First-principles data

Q: What does DFT-HSE06 give for the (10-10) surface of Mg3PtGa3Ge2 [P-62m] (5.8 Å film)?
A: The density of states N(E) averaged over approximately EF ± 0.2 eV is 0.269 states/eV per atom.